Calculated properties

AlZn3 intermetallic (P6_3/mmc) by PBEsol → density 6.277 g/cm³, mean distance to the nearest neighbour 2.695 Å, lattice constant a 5.412 Å, lattice constant c 4.655 Å, mean distance from Al to its 12 nearest neighbours 2.757 Å, mean distance from Zn to its 12 nearest neighbours 2.754 Å
tin oxide SnO (Pmn2_1) by PBE+D3(BJ) → density 6.004 g/cm³, mean distance to the nearest neighbour 2.153 Å, mean spacing of the layers 5.728 Å [experimental value: SnO (tetragonal, PbO (red) type, P4/nmm): density 6.25 g/cm³]
Cu4I3Cl (P-43m) by PBEsol → density 5.733 g/cm³, mean distance to the nearest neighbour 2.432 Å, lattice constant a 5.791 Å, mean distance from I to its 4 nearest neighbours 2.563 Å, mean distance from Cl to its 4 nearest neighbours 2.353 Å
tantalum hafnium antimonide Ta3Hf3Sb2 (Pmm2) by PBE → density 13.71 g/cm³, mean distance to the nearest neighbour 2.786 Å, lattice constant a 5.424 Å, lattice constant b 5.435 Å, lattice constant c 5.430 Å, mean distance from Hf to its 2 nearest neighbours 2.717 Å